First-principles data

r2SCAN meta-GGA predicts that ordered Hg0.5Zn0.5Se in P6_3mc (remark: doubtful) has a lattice contribution to the c-axis thermal conductivity at room temperature of 1.004 W/(m K).
RPA@r2SCAN gives Nb4Co3Ir in I4/mmm a formation enthalpy of -0.13 eV atom⁻¹.